First-principles data

Q: What does r²SCAN give for Li2Rh2B (P4/mbm)?
A: The density is 5.92 g/cm³, the energy above competing phases is 107 meV/atom, the cohesive energy is 4.37 eV/atom and the states at Fermi level is 0.42 per eV per atom.

Task: estimate the r2SCAN+U result for FeGa7(BAs4O16)(AsO4)5 (P1).
Answer: density 4.13 g/cm³ and energy above competing phases 13 meV/atom

Q: What does r²SCAN give for Sr4Bi2O9 (P21/c)?
A: The density is 6.54 g/cm³, the energy above competing phases is -10 meV/atom and the cohesive energy is 4.69 eV/atom.

Task: estimate the r²SCAN result for TlNbO3 (Amm2).
Answer: density 8.19 g/cm³, energy above competing phases 61 meV/atom and cohesive energy 5.65 eV/atom

Task: estimate the r2SCAN+rVV10 result for TlLa8Ga3N12 (P-1).
Answer: density 7.37 g/cm³, energy above competing phases 91 meV/atom and cohesive energy 5.47 eV/atom

Task: estimate the r²SCAN result for Th3Os2Ir2Si4 (Immm).
Answer: density 12.36 g/cm³, cohesive energy 7.08 eV/atom and states at Fermi level 0.538 per eV per atom

Task: estimate the r²SCAN result for CeNb2C3 (C2/m).
Answer: density 7.72 g/cm³, cohesive energy 7.08 eV/atom and states at Fermi level 0.429 per eV per atom

Q: What does r2SCAN+rVV10 give for ordered Sn0.1Ge0.9 (I-4)?
A: The density is 5.42 g/cm³, the energy above competing phases is 17 meV/atom and the cohesive energy is 3.98 eV/atom.

Task: estimate the r²SCAN result for Co3PtN (Pm-3m).
Answer: density 11.76 g/cm³, energy above competing phases 58 meV/atom, cohesive energy 4.97 eV/atom and states at Fermi level 0.86 per eV per atom

Task: estimate the r2SCAN+rVV10 result for AcI3 (P-6).
Answer: density 5.35 g/cm³, energy above competing phases 40 meV/atom and cohesive energy 3.85 eV/atom

Q: What does r²SCAN give for Ca8Gd15CuO32 (C2/m)?
A: The density is 5.96 g/cm³, the energy above competing phases is 107 meV/atom and the cohesive energy is 6.41 eV/atom.

Q: What does r²SCAN give for PbGe24Si11O72 (P1)?
A: The density is 3.46 g/cm³, the energy above competing phases is 88 meV/atom and the cohesive energy is 5.33 eV/atom.

Task: estimate the r²SCAN result for B33 TiNi (Cmcm).
Answer: density 6.54 g/cm³, cohesive energy 5.07 eV/atom and states at Fermi level 0.386 per eV per atom
Measurements on TiNi (austenite, Pm-3m) find a density of 6.45 g/cm³.

Task: estimate the r²SCAN result for CaTi4Sn3O12 (Pmmn).
Answer: density 4.76 g/cm³, energy above competing phases 78 meV/atom and cohesive energy 5.94 eV/atom

Q: What does r²SCAN give for magnesite (MgCO3)?
A: The density is 3.02 g/cm³, the energy above competing phases is -150 meV/atom and the cohesive energy is 5.78 eV/atom.
Experiment gives it a density of 2.958 g/cm³ (magnesite) and a cohesive energy of 5.648 eV per atom.

Task: estimate the r²SCAN result for ThMo2O8 (I4/m).
Answer: density 4.36 g/cm³ and cohesive energy 6.32 eV/atom
In experiments on ThMo2O8 (β (orthorhombic, low-temperature), Pbca), the density is 5.01 g/cm³.

Task: estimate the r²SCAN result for Ti5Pt2C4 (R-3m).
Answer: density 8.68 g/cm³, cohesive energy 6.81 eV/atom and states at Fermi level 0.27 per eV per atom

Q: What does r2SCAN+rVV10 give for Mg2In12Sn10PTe23 (Imm2)?
A: The density is 6.47 g/cm³, the cohesive energy is 3.09 eV/atom and the states at Fermi level is 0.36 per eV per atom.

Task: estimate the r²SCAN result for AcSi (Cmcm).
Answer: density 7.31 g/cm³, energy above competing phases 7 meV/atom, cohesive energy 4.74 eV/atom and states at Fermi level 0.50 per eV per atom

Task: estimate the r2SCAN+rVV10 result for CdZnSn2As4 (I-4).
Answer: density 5.61 g/cm³, energy above competing phases 6 meV/atom and cohesive energy 2.98 eV/atom

Task: estimate the r²SCAN result for K3PtO4 (P2/c).
Answer: density 5.05 g/cm³ and cohesive energy 3.61 eV/atom

Task: estimate the r²SCAN result for CaPd3O4 (Pm-3n).
Answer: density 7.35 g/cm³, energy above competing phases -103 meV/atom and cohesive energy 4.56 eV/atom

Q: What does r2SCAN+rVV10 give for KHf2Zr2N5 (R-3m)?
A: The density is 8.26 g/cm³, the energy above competing phases is 16 meV/atom, the cohesive energy is 6.83 eV/atom and the states at Fermi level is 0.14 per eV per atom.

Q: What does r²SCAN give for In3VO7 (R3m)?
A: The density is 5.19 g/cm³, the energy above competing phases is 63 meV/atom and the cohesive energy is 4.91 eV/atom.